Simulation summary

compound & space group & system & experiment & theory & remark & result \\
\hline
wurtzite MgS & P63mc & (10-10) surface, 7.0 Å film & - & HSE06@PBE & - & calculated smallest direct gap 4.387 eV \\
WN & P63mc & (10-10) surface, 10.0 Å film & WN (phase not stated): work function 5 eV (capacitor top electrode material) & DFT (PBEsol) & - & work function 4.90 eV \\
CoNiCu & P3m1 & (11-20) surface, 4.9 Å film & - & DFT (PBEsol) & - & surface energy 2.46 J/m2 \\
Mo1 Si6 W2(100) & C2/m, monoclinic & 7.9 Å thin film & - & DFT (PBEsol) & doubtful: it includes the strain energy of another functional's geometry & surface energy 2.76 J/m2 \\
TaMoSe4 & P-6m2 & neutral Se vacancy (next to 3 Ta), 24-atom cell & - & DFT (LDA) & doubtful: the average over energy may be far from the value at the Fermi level itself, and can even change the other way & density of states within about 0.4 eV of the Fermi level 0.336 states/eV per atom \\
Cd1 S1 Se1 Zn1(11$\bar{2}$0) & P3m1, trigonal & 8.1 Å thin film & - & DFT (PBEsol) & - & electron affinity 4.03 eV \\
Ge1 Se1 Sn1 Te1 & Pmc2$_{1}$, orthorhombic & - & - & DFT (r2SCAN) & doubtful: it includes the strain energy of another functional's geometry & formation energy -0.18 eV/atom \\
ScLuO3 & - & (001) film, about 12 Å thick (on the ordered crystal's own axes) & - & rVV10 & - & ionization potential 6.26 eV \\
orthorhombic PtSi(100) & - & 5.6 Å thin film & - & DFT (PBE) & - & density of states within about 0.2 eV of the Fermi level 0.559 states/eV per atom \\
EuGe2-type SrGe$_{2}$ & - & neutral interstitial Sr, 27-atom host supercell, Ge-rich regime & - & DFT (PBEsol) & - & formation energy 4.71 eV \\
wurtzite GaP & P63mc & (10-10) surface, 13.5 Å film & GaP (F-43m): ionisation energy 5.86 eV & HSE06@PBE & - & ionization potential 5.67 eV \\
Hf1 S1 Se1 & P3m1, trigonal & isolated sheet, 3-layer stack & - & PET-OMat-S+D3(BJ) (machine-learned potential) & - & cleavage energy 0.43 J/m2 \\
delafossite CuInO$_{2}$ & - & neutral In-on-Cu antisite, 28-site supercell & - & DFT (PBE) & - & calculated gap between filled and empty levels 0.162 eV \\
Sb4 Se3 Te3(010) & C2/m, monoclinic & 8.3 Å thin film & bulk Sb2Se1.5Te1.5 (alloy): optical gap 0.09 eV (optical properties) & hybrid DFT (HSE06) & - & calculated band gap 1.35 eV \\
HfZrO4 & Cmmm & (100) surface, 6.9 Å film & - & rev-vdW-DF2 & doubtful: the cell isn't fully relaxed & surface energy 1.06 J/m2 \\
2H-WSe$_{2}$ & - & Se-site Cl, -0.5% biaxial strain in the (0001) plane, 1/16 doping & undoped WSe2 (2H, P63/mmc): band gap 1.2 eV (bulk, indirect) & hybrid DFT (HSE06) & - & calculated widest gap near the Fermi level 0.828 eV; calculated gap between filled and empty levels 0.000 eV \\
MnVO4 & P21/c & (001) surface, 4.9 Å film & - & MACE-MPA-0 (machine-learned potential) & - & surface energy 0.59 J/m2 \\
C3 N1 Nb2 Ti2 & I4/mmm, tetragonal & - & - & DFT (PBEsol) & - & density of states within about 0.4 eV of the Fermi level 0.319 states/eV per atom \\
Ag1 Co1(10$\bar{1}$0) & R$\bar{3}$m, rhombohedral & 4.6 Å thin film & - & DFT (PBEsol) & - & surface energy 1.38 J/m2 \\
Li & Im-3m & (110) surface, 7.3 Å film & - & DFT (PBE) & - & surface energy 0.50 J/m2 \\
C2 Nb1 V1 & P$\bar{6}$m2, hexagonal & - & - & DFT (PBEsol) & - & lattice constant a 2.933 Å; lattice constant c 5.491 Å \\
As3 Ga2 In1 & Cm, monoclinic & - & - & SevenNet-0+D3(BJ) (machine-learned potential) & - & bulk modulus 58 GPa \\
Co4 Si1 V1 & Pmc2$_{1}$, orthorhombic & - & - & DFT (PBEsol) & - & density 8.291 g/cm³; mean distance to the nearest neighbour 2.329 Å; lattice constant a 3.660 Å; lattice constant b 7.137 Å; lattice constant c 4.827 Å; mean distance from V to its 10 nearest neighbours 2.412 Å \\
In1 La2 O6 Sc1 & R3, rhombohedral & - & - & DFT (PBEsol) & - & volume 13.7 Å³/atom \\